Calculated properties

* amorphous HfO2 between TiN(001) electrodes with 5.2 more O per nm², N vacancy (in the electrode's outer plane; nearest its centre are O at 0.1 Å, Ti at 2.2 Å and Ti at 2.2 Å) in a stack: PBEsol on r2SCAN geometries (remark: atoms' shifts narrowly missed their lab check; one small model of the interface; the stack has a lower, rebuilt form; atoms move off their sites) initial-state O 1s binding-energy shift caused by the defect (one atom 2.5 Å from the defect's centre) 0.15 eV, initial-state O 1s binding-energy shift caused by the defect (one atom 2.6 Å from the defect's centre) 0.28 eV, initial-state N 1s binding-energy shift caused by the defect (one atom 2.9 Å from the defect's centre, the 3rd highest in value of 3 sorts there) 0.08 eV, initial-state N 1s binding-energy shift caused by the defect (mean over 2 atoms 2.9 Å from the defect's centre, the 2nd highest in value of 3 sorts there) 0.20 eV, initial-state N 1s binding-energy shift caused by the defect (one atom 2.9 Å from the defect's centre, the highest in value of 3 sorts there) 0.41 eV, initial-state N 1s binding-energy shift caused by the defect (mean over 2 atoms 3.0 Å from the defect's centre, the lower in value of 2 sorts there) 0.12 eV
* SiO2/Si(001) structure after nitridation, Si dangling bond (backed by three O) (charge +1; 5.6 Å into the amorphous SiO2 from the interface; nearest its centre are Si at 0.0 Å, O at 1.6 Å and O at 1.6 Å) in a stack: PBEsol on HSE06 geometries (remark: atoms' shifts narrowly missed their lab check; one small model of the interface) initial-state O 1s binding-energy shift caused by the defect (one atom 3.7 Å from the defect's centre, the higher in value of 2 sorts there) 0.77 eV, initial-state O 1s binding-energy shift caused by the defect (one atom 3.8 Å from the defect's centre) 0.48 eV, initial-state O 1s binding-energy shift caused by the defect (mean over 2 atoms 3.9 Å from the defect's centre, the lower in value of 2 sorts there) 0.79 eV, initial-state O 1s binding-energy shift caused by the defect (one atom 3.9 Å from the defect's centre, the higher in value of 2 sorts there) 0.85 eV, initial-state O 1s binding-energy shift caused by the defect (mean over 2 atoms 4.0 Å from the defect's centre, the lower in value of 2 sorts there) 0.55 eV, initial-state O 1s binding-energy shift caused by the defect (one atom 4.0 Å from the defect's centre, the higher in value of 2 sorts there) 0.64 eV